DFT results

HSE06 on r2SCAN geometries predicts that a Ga atom (bonded to 5 O; to 4 O without the defect; 2.53 Å from the defect) at interstitial H (charge +1; as a hydroxyl; nearest metals Ga at 2.5 Å, Zn at 2.5 Å, Zn at 2.7 Å, Ga at 2.7 Å and Ga at 2.8 Å) in amorphous form of InGaZnO₄ (remark: such values missed their lab check; a learned potential made the glass; includes a lasting rearrangement of the glass) has a ⁷¹Ga QCC (C_Q) of -20.4 MHz.
rev-vdW-DF2 gives the band of the antisymmetric deformation of SiH3 bonded to Si (2 modes per cell) at the reacting site after the step Si2H6(g) → Si2H5* + H* (at two bonded surface atoms (bare Si and bare Si)) on otherwise H-terminated Si(110) (cell covering 1.3 square nanometres) (remark: the product may have lower forms) a harmonic freq. (intensity-weighted avg.) of 911 1/cm.
r²SCAN predicts that the Al_Si–C_O pair in α-quartz SiO₂ (net charge +3 e) (remark: such values missed their lab check) has an initial-state O 1s core-level binding-energy shift relative to the perfect crystal (single atom 3.5 Å from the defect center, lower value of the 2 inequivalent sites at that distance) of 3.86 eV, an initial-state O 1s core-level shift (CLS, binding-energy scale) from pristine bulk for one atom in the shell 3.5 Å from the defect center, higher in value of the shell's 2 site classes of 4.13 eV, an initial-state shift in O 1s core-electron binding energy (ΔCEBE) from its perfect-crystal value, for a single atom 3.6 Å from the defect center of 2.78 eV, an initial-state O 1s core-level binding-energy shift relative to the perfect crystal (single atom 3.9 Å from the defect center, lower value of the 2 inequivalent sites at that distance) of 1.88 eV, an initial-state O 1s core-level shift (CLS, binding-energy scale) from pristine bulk for one atom in the shell 3.9 Å from the defect center, higher in value of the shell's 2 site classes of 3.34 eV and an initial-state shift in O 1s core-electron binding energy (ΔCEBE) from its perfect-crystal value, for a single atom 4.2 Å from the defect center of 3.94 eV.
LC-ωPBE-D3(BJ)/SMD//B3LYP-D4 gives aqueous-phase Si–O bond scission in the SiO₂ cluster model Si(OH)F₂-OSiH₃ by HF in the presence of HCl (explicit solvation by 3 extra waters, 1 molar etchant in preassociated form, associative channel) (remark: this method missed its lab check; the change with temperature is unreliable) a per-bond log10 TST rate (rate in s⁻¹) for 1 M preassociated etchant at T = 80 °C of 3.5.
HSE06-D3(BJ)//r2SCAN+rVV10 predicts that HfCl4 adsorbed on a full inhibitor layer of (dimethylamino)trimethylsilane (bound by SiMe3(NMe2) + H* → SiC3H9* + C2H7N; 2.7 per nm²), less one molecule per cell, on amorphous MoO3 with 4.1 OH per nm² (a model of molybdenum's native oxide) (1.46 nm² cell) (remark: not checked against measurements; one patch of a glass that a learned potential made) has an E_ads of the molecule (negative = bound) of -1.09 eV.
r2SCAN+rVV10 gives an α-PbO₂-type TiO₂ supercell (12 formula units) containing 2 In on the Ti sublattice and 1 oxygen vacancy (lowest-energy config. found, stress σ = 0, s.g. P1) (remark: not checked against measurements; the α-PbO2-type cell's phonons weren't tested) a mean distance between titanium and its coordinating neighbours of 1.928 Å, an ECN of Ti of 5.3, a mean distance between indium and its coordinating neighbours of 2.121 Å and an ECN of In of 5.4.
PBE0-D3(BJ)//ωB97X-D3(BJ) gives gaseous C2H5 (name: ethyl radical) (remark: this method's mean absolute error is over its lab check's limit; more diffuse functions might bind the anion more; the ion is at best metastable) an adiabatic electron affinity (AEA) of -0.39 eV.
r2SCAN+rVV10 gives a gain peak (mostly the O-H stretch of hydrogen-bonded OH bonded to two Hf; the lower in wavenumber of 2 such) in the infrared difference spectrum (after less before, reacting groups only, field normal to the surface, 20 cm-1 line width) of the step O-H* + MoO2Cl2 → O-MoO2Cl* + HCl on hydroxyl-terminated monoclinic HfO₂(1̄11) with 2.3 terminal and 2.3 bridged OH per nm² (cell covering 1.3 square nanometres) (remark: such values missed their lab check in r2SCAN+rVV10; the product may have lower forms) a harmonic wavenumber of 3248 1/cm.